First-principles data

1. hexagonal 2H-MoTe2 (P63/mmc) with Te sites 1.56% occupied by As (4.1×10²⁰ dopants/cm³), bulk layered crystal, periodic array of neutral dopants, at the undoped r2SCAN+rVV10 lattice, no spin-orbit coupling: r2SCAN on r2SCAN+rVV10 geometries (remark: not checked against measurements) shift of the valence band maximum on doping, referenced to the host atomic cores 0.081 eV, fraction of spectral weight preserved at the valence band edge 84 %, projection of the VBM state onto As 3.7 %, valence-band-edge spin splitting ΔEv (minority − majority) 0.039 eV, change in CBM energy due to doping, with the host atom cores as reference 0.022 eV, remaining spectral weight at the bottom of the conduction band 98 %
2. Ge (Fd-3m) with S on 1.56% of the Ge sites (6.8×10²⁰ cm⁻³), periodic array of neutral dopants, at the undoped r2SCAN lattice, no spin-orbit coupling, conduction band edge taken at L: LAK on r2SCAN geometries (remark: not checked against measurements; its carriers are neither clearly free nor bound) shift of the valence band maximum on doping, referenced to the host atomic cores -0.109 eV, fraction of spectral weight preserved at the valence band edge 95 %, projection of the VBM state onto S 1.7 %, change in CBM energy due to doping, with the host atom cores as reference -0.132 eV, remaining spectral weight at the bottom of the conduction band 92 %, S character of the CBM 2.3 %
3. In-doped Zn2SnO4 (P4122), 12.5% In_Zn, 3.1×10²¹ cm⁻³, periodic array of neutral dopants, site beside 4 O, at the undoped r2SCAN lattice, site symmetry 2, no spin-orbit coupling: TASK on r2SCAN geometries (remark: not checked against measurements; another form is close in energy, and other methods may prefer it) shift of the valence band maximum on doping, referenced to the host atomic cores -0.104 eV, fraction of spectral weight preserved at the valence band edge 98 %, projection of the VBM state onto In 0.4 %, change in CBM energy due to doping, with the host atom cores as reference -0.487 eV, remaining spectral weight at the bottom of the conduction band 97 %, In character of the CBM 13 %
4. bulk BP (F-43m) in which 1.56% of the boron sites are occupied by silicon (impurity density 6.7×10²⁰ cm⁻³), periodic array of neutral dopants, at the undoped r2SCAN lattice, no spin-orbit coupling: LAK on r2SCAN geometries (remark: not checked against measurements) shift of the valence band maximum on doping, referenced to the host atomic cores -0.025 eV, fraction of spectral weight preserved at the valence band edge 100 %, projection of the VBM state onto Si 0.5 %, change in CBM energy due to doping, with the host atom cores as reference -0.076 eV, remaining spectral weight at the bottom of the conduction band 98 %, Si character of the CBM 2.2 %
5. heavily O-doped 4H-SiC (P6_3mc) with 6.25% substitution on the C sublattice (3.0×10²¹ cm⁻³), periodic array of neutral dopants, site beside 4 Si (hexagonal), at the undoped r2SCAN lattice, site symmetry m, no spin-orbit coupling: TASK on r2SCAN geometries (remark: not checked against measurements; the structure may be peculiar to so small a cell; another form is close in energy, and other methods may prefer it) shift of the valence band maximum on doping, referenced to the host atomic cores -0.192 eV, fraction of spectral weight preserved at the valence band edge 82 %, projection of the VBM state onto O 0.9 %
6. Si3Ge (P-4m2) with As on 1.04% of the Si sites (3.8×10²⁰ cm⁻³), ordered alloy, periodic array of neutral dopants, site beside 2 Si and 2 Ge, at the undoped r2SCAN lattice, site symmetry mm2, no spin-orbit coupling: r2SCAN (remark: not checked against measurements; another form is close in energy, and other methods may prefer it) shift of the valence band maximum on doping, referenced to the host atomic cores -0.025 eV, fraction of spectral weight preserved at the valence band edge 99 %, projection of the VBM state onto As 0.7 %, change in CBM energy due to doping, with the host atom cores as reference -0.028 eV, remaining spectral weight at the bottom of the conduction band 99 %, As character of the CBM 1.1 %